Crystal	System	Method	Remark	Cu 2p3/2 core-level binding energy relative to EF (calibrated against one experimental peak) [eV]	Binding energy offset of the copper 2p3/2 photoemission peak from the substrate's own peak [eV]	ΔBE_initial(Cu 2p3/2) vs. substrate peak [eV]	Cu 2p3/2 final-state shift vs. the substrate line [eV]
uncovered (111) face of copper	surface Cu atom (bonded to 9 Cu, and to O of the adsorbate; 0.1 Å above the adsorbate-free surface's top heavy atom; one of 2 alike) beside reacted SO2Cl2 (split into O2S (on Cu) and 2 × Cl (on Cu)), surface coverage 1.14 nm⁻²	r2SCAN ΔSCF on r2SCAN+rVV10 geometries	its lab check passed, but had no case like this; other products may be lower	932.54	-0.27	-0.28	0.01